Simulation summary

compound  symmetry  functional  result
Rb3SbCl6  P2_1/c, No. 14  r2SCAN+rVV10  mean Bader basin volume (Rb) 28.6 Å³; mean Bader basin volume (Sb) 18.4 Å³; mean Bader basin volume (Cl) 36.7 Å³
τ-V2Co21B6  -  r2SCAN  mean Bader basin volume (V) 9.5 Å³; mean Bader basin volume (Co) 10.3 Å³; mean Bader basin volume (B) 7.3 Å³
CaAu5Al2  Immm, No. 71  r2SCAN  mean Bader basin volume (Ca) 14.3 Å³; mean Bader basin volume (Au) 25.7 Å³; mean Bader basin volume (Al) 7.1 Å³
AgZn4In  F-43m, No. 216  r2SCAN  mean Bader basin volume (Ag) 19.4 Å³; mean Bader basin volume (Zn) 14.7 Å³; mean Bader basin volume (In) 20.3 Å³
Mn2Pd6Cu  P4_2/mnm, No. 136  r2SCAN  mean Bader basin volume (Mn) 10.7 Å³; mean Bader basin volume (Pd) 16.3 Å³; mean Bader basin volume (Cu) 11.5 Å³
CaHf2N3  Immm  r2SCAN  mean Bader basin volume (Ca) 13.4 Å³; mean Bader basin volume (Hf) 12.1 Å³; mean Bader basin volume (N) 15.6 Å³
Sc3Ru2PdSn3  P-62m, No. 189  r2SCAN  mean Bader basin volume (Sc) 11.1 Å³; mean Bader basin volume (Ru) 24.3 Å³; mean Bader basin volume (Pd) 20.4 Å³; mean Bader basin volume (Sn) 22.3 Å³
Pd3PtGa  Pnma, No. 62  r2SCAN  mean Bader basin volume (Pd) 15.3 Å³; mean Bader basin volume (Pt) 17.5 Å³; mean Bader basin volume (Ga) 11.0 Å³
K3Na3CdBr8  R-3m, No. 166  r2SCAN+rVV10  mean Bader basin volume (K) 21.5 Å³; mean Bader basin volume (Na) 9.7 Å³; mean Bader basin volume (Cd) 17.4 Å³; mean Bader basin volume (Br) 42.4 Å³
Sc4IrZn3  P4/mmm  r2SCAN  mean Bader basin volume (Sc) 11.5 Å³; mean Bader basin volume (Ir) 26.6 Å³; mean Bader basin volume (Zn) 23.6 Å³
PtSnTe4  P2/m, No. 10  r2SCAN+rVV10  mean Bader basin volume (Pt) 21.1 Å³; mean Bader basin volume (Sn) 21.1 Å³; mean Bader basin volume (Te) 31.9 Å³
Sr2Pd5Sn4  Fmmm, No. 69  r2SCAN  mean Bader basin volume (Sr) 20.7 Å³; mean Bader basin volume (Pd) 23.8 Å³; mean Bader basin volume (Sn) 23.7 Å³